First-principles data

PET-OMAD-S (machine-learned potential) run on Ag2Cu (I4/mcm) (remark: without LO-TO splitting) finished: highest phonon wavenumber at q = 0 (without LO–TO splitting) = 287 cm⁻¹
PBEsol run on AlB3N3Sb (R3m), constrained to the AlB3N3As lattice (remark: without LO-TO splitting) finished: highest phonon wavenumber at q = 0 (without LO–TO splitting) = 1259 cm⁻¹
MEAM (force field) run on CoFeNi2 (P4/mmm), -2% (001) biaxial strain (remark: without LO-TO splitting) finished: highest phonon wavenumber at q = 0 (without LO–TO splitting) = 320 cm⁻¹
optPBE-vdW run on As4Ga2In3Sb (R3m), at 1.5 GPa (remark: without LO-TO splitting) finished: highest phonon wavenumber at q = 0 (without LO–TO splitting) = 247 cm⁻¹